Calculated properties

Rh(CO)/RhSi(011) (MnP-type, Si-terminated, axes b < a < c) | rev-vdW-DF2 | d<sub>min</sub>(Rh–Si), adsorbate Rh to surface Si 2.27 angstrom | shortest bond from adsorbate Rh to surface Rh 2.73 angstrom | Rh–C bond length in the adsorbate 1.86 angstrom | C–O bond length in the adsorbate 1.16 angstrom